Calculated properties

HLE16 predicts that Li3Hg2In3S8 (space group P-4, no. 81) has a CBM effective mass of 0.39 m0.
DFT (LDA) gives a two-dimensional (2D) nanosheet of Mo2S3Te (space group C2/m, no. 12) (layer count 2) (remark: doubtful) a CBM effective mass of 0.65 m0.
r2SCAN+D3(BJ) gives Ga2TeSe (space group P2/m) (remark: doubtful) a CBM effective mass of 0.19 m0.
rVV10 predicts that a two-dimensional (2D) nanosheet of SnZrO3 (space group R-3, no. 148) (layer count 2) has a CBM effective mass of 1.12 m0.